r²SCAN on HSE06 geometries run on monoclinic ZrO₂, Pd-on-Zr substitution (PdZr), charge +1, spin 1/2, about C1 symmetry, nucleus: O with 1 Pd at 2.00 Å and 2 Zr at 2.36 to 2.39 Å, with the most spin (remark: a lower, rearranged state exists; in a test radical the isotropic part was over 25% off the all-electron value) finished: ¹⁷O hyperfine coupling (A_xx + A_yy + A_zz)/3 = -96.0 MHz, anisotropic ¹⁷O hyperfine coupling constant b (A∥ = a + 2b) = -113 MHz
DD-PBE0 on HSE06 geometries run on HfZrO4 (Pc), Co on Hf's site, polar orthorhombic phase, Hf and Zr in alternate (001) planes, charge -2, spin 3/2, about C1 symmetry, nucleus: O with 2 Zr at 1.98 to 2.08 Å and 1 Co at 2.13 Å, 2.13 Å from the atom with the most spin, mean of 2 alike finished: ¹⁷O hyperfine coupling (A_xx + A_yy + A_zz)/3 = -10.8 MHz, anisotropic ¹⁷O hyperfine coupling constant b (A∥ = a + 2b) = -2.35 MHz, ¹⁷O quadrupolar coupling constant C_Q = 1.35 MHz, spin density integrated over the atom's Voronoi cell = 0.035 electrons
DD-PBE0 on HSE06 geometries run on tetragonal GeO₂, As-on-Ge substitution paired with a missing O atom (AsGe–VO), charge 0, spin 1/2, about Cs symmetry, nucleus: O with 3 Ge at 1.86 to 1.96 Å, 1.96 Å from the atom with the most spin, mean of 2 alike (remark: this charge is never the stable one) finished: ¹⁷O hyperfine coupling (A_xx + A_yy + A_zz)/3 = -86.8 MHz, anisotropic ¹⁷O hyperfine coupling constant b (A∥ = a + 2b) = -8.68 MHz, ¹⁷O quadrupolar coupling constant C_Q = 7.82 MHz, spin density integrated over the atom's Voronoi cell = 0.062 electrons
PBEsol on HSE06 geometries run on o-HfO₂ (No. 29), Mg-on-Hf substitution paired with a Ta-on-Hf substitution (MgHf–TaHf), charge -2, spin 1/2, about C1 symmetry, nucleus: O with 1 Ta at 2.03 Å and 2 Hf at 2.11 to 2.15 Å, 2.03 Å from the atom with the most spin (remark: the electron may be partly the host's own) finished: ¹⁷O hyperfine coupling (A_xx + A_yy + A_zz)/3 = 4.01 MHz, anisotropic ¹⁷O hyperfine coupling constant b (A∥ = a + 2b) = -3.80 MHz, ¹⁷O quadrupolar coupling constant C_Q = 2.17 MHz, spin density integrated over the atom's Voronoi cell = 0.044 electrons
r²SCAN on HSE06 geometries run on B1 MgO, Co-on-Mg substitution (CoMg), charge +2, spin 1/2, about D3d symmetry, nucleus: O with 6 Mg at 2.09 to 2.12 Å, 3.62 Å from the atom with the most spin, mean of 6 alike (remark: in a test radical the isotropic part was over 25% off the all-electron value) finished: ¹⁷O hyperfine coupling (A_xx + A_yy + A_zz)/3 = -0.34 MHz, anisotropic ¹⁷O hyperfine coupling constant b (A∥ = a + 2b) = -0.40 MHz
DD-PBE0 on HSE06 geometries run on alpha-Al2O3 (R-3c), Ga on Al's site next to a vacancy of O, charge -1, spin 1/2, about C1 symmetry, nucleus: O with 4 Al at 1.83 to 2.00 Å, 2.9 Å from the atom with the most spin finished: ¹⁷O hyperfine coupling (A_xx + A_yy + A_zz)/3 = -38.4 MHz, anisotropic ¹⁷O hyperfine coupling constant b (A∥ = a + 2b) = -4.08 MHz, ¹⁷O quadrupolar coupling constant C_Q = 2.27 MHz, spin density integrated over the atom's Voronoi cell = 0.032 electrons
r²SCAN on HSE06 geometries run on A-type La₂O₃, Sr-on-La substitution paired with a missing O atom (SrLa–VO), charge 0, spin 1/2, on the O site with 6 La at a mean 2.73 Å, about Cs symmetry, nucleus: O with 4 La at 2.30 to 2.45 Å, 2.3 Å from the atom with the most spin (remark: in a test radical the isotropic part was over 25% off the all-electron value) finished: ¹⁷O hyperfine coupling (A_xx + A_yy + A_zz)/3 = -5.18 MHz, anisotropic ¹⁷O hyperfine coupling constant b (A∥ = a + 2b) = -0.75 MHz
PBEsol on HSE06 geometries run on alpha-quartz SiO₂, Mg-on-Si substitution paired with a Mg-on-Si substitution (MgSi–MgSi), charge -1, spin 1/2, about C1 symmetry, nucleus: O with 1 O at 1.32 Å and 1 Mg at 2.25 Å, part of the defect and with the most spin finished: ¹⁷O hyperfine coupling (A_xx + A_yy + A_zz)/3 = -22.2 MHz, anisotropic ¹⁷O hyperfine coupling constant b (A∥ = a + 2b) = -104 MHz, ¹⁷O quadrupolar coupling constant C_Q = 17.3 MHz, spin density integrated over the atom's Voronoi cell = 0.609 electrons
HSE run on HfSiO4 (I41/amd), B on Si's site next to interstitial H, charge +1, spin 1/2, about C1 symmetry, nucleus: O with 1 B at 1.41 Å and 2 Hf at 2.17 to 2.28 Å, 2.44 Å from the atom with the most spin finished: ¹⁷O hyperfine coupling (A_xx + A_yy + A_zz)/3 = -7.62 MHz, anisotropic ¹⁷O hyperfine coupling constant b (A∥ = a + 2b) = -12.4 MHz, ¹⁷O quadrupolar coupling constant C_Q = -4.24 MHz, η = 0.58, spin density integrated over the atom's Voronoi cell = 0.070 electrons, PAW-sphere s spin population of the atom = 0.002 electrons
r²SCAN on HSE06 geometries run on beta-Ga₂O₃, Li-on-Ga substitution paired with a Ti-on-Ga substitution (LiGa–TiGa), charge +1, spin 1, on the Ga site with 4 O at a mean 1.84 Å and the Ga site with 6 O at a mean 2.00 Å, about C1 symmetry, nucleus: O with 3 Ga at 1.85 to 2.01 Å, 3.93 Å from the atom with the most spin (remark: in a test radical the isotropic part was over 25% off the all-electron value) finished: ¹⁷O hyperfine coupling (A_xx + A_yy + A_zz)/3 = -24.4 MHz, anisotropic ¹⁷O hyperfine coupling constant b (A∥ = a + 2b) = -16.8 MHz